[r²SCAN] YScN2 (space group R-3m): electron density of states mass = 0.69 m_e, effective density of conduction states at 300 K = 1.4e+19 per cm³, distance to the next conduction band = 4.41 eV, hole mass = 0.52 m_e, hole density of states mass = 0.65 m_e, effective density of valence states at 300 K = 1.3e+19 per cm³
[r²SCAN+rVV10] Y2InAs (space group R-3m): band centre from the Fermi level (filled shells, As 4s) = -10.81 eV, electrons per atom (filled shells, As 4p) = 3.9, band centre from the Fermi level (filled shells, As 4p) = -2.77 eV